Simulation summary

## bare Cu(111) surface, inhibitor layer of benzaldehyde (bound by benzaldehyde → C7H5O* + ½ H2), 1.48 nm² cell
r²SCAN+rVV10 results
remark: this method missed its lab check on layers' densities and losses; the full layer is unfavourable at 200 °C and 100 Pa; this layer may not form
reaction energy per added molecule (from 4 to 4.7 per nm²): -0.07 eV
reaction energy per added molecule (from 4.7 to 5.4 per nm²): 1.54 eV

## amorphous SiO$_2$ surface with an OH density of 4.1 nm⁻², inhibitor layer of imidazole (bound by imidazole → imidazole*), 1.45 nm² cell
rev-vdW-DF2//r²SCAN+rVV10 results
remark: r2SCAN+rVV10 missed its lab check on layers' densities and losses; one patch of a glass that a learned potential made; the slab has a lower form; this layer may not form
reaction energy per added molecule (from 0 to 0.7 per nm²): -1.28 eV
reaction energy per added molecule (from 0.7 to 1.4 per nm²): -0.91 eV
reaction energy per added molecule (from 1.4 to 2.1 per nm²): -0.91 eV
reaction energy per added molecule (from 2.1 to 2.8 per nm²): -1.02 eV
reaction energy per added molecule (from 2.8 to 3.4 per nm²): -0.93 eV
reaction energy per added molecule (from 3.4 to 4.1 per nm²): -0.81 eV